DFT (r2SCAN) predicts that a single boron impurity atom in N₃Sn₂Ti₅ [R-3m, no. 166] has a solution energy of B on the N site of -1.30 eV, an enthalpy of solution of B substituting for N at the solubility limit of 0.02 eV and a relaxation volume of B on the N site of 3.6 Å^3. DFT (r2SCAN) gives a single boron impurity atom in HfN₂Ta [Pbcm, no. 57] a solution energy of B on the N site of -0.35 eV, an enthalpy of solution of B substituting for N at the solubility limit of 1.03 eV and a relaxation volume of B on the N site of 3.4 Å^3. DFT-PBEsol predicts that a dilute B solute in Ti7TaN8 [Fm-3m] has a solution energy of B on the N site of 0.20 eV, an enthalpy of solution of B substituting for N at the solubility limit of 1.47 eV and a relaxation volume of B on the N site of 3.0 Å^3. DFT (r2SCAN) gives a single boron impurity atom in N₃TiZr₂ [Immm, no. 71] a solution energy of B on the N site of -0.53 eV, an enthalpy of solution of B substituting for N at the solubility limit of 0.66 eV and a relaxation volume of B on the N site of 4.2 Å^3. DFT (r2SCAN) predicts that a single boron impurity atom in Ga₂Hf₅N₃ [R-3m, no. 166] has a solution energy of B on the N site of -1.24 eV, an enthalpy of solution of B substituting for N at the solubility limit of 0.05 eV and a relaxation volume of B on the N site of 5.9 Å^3.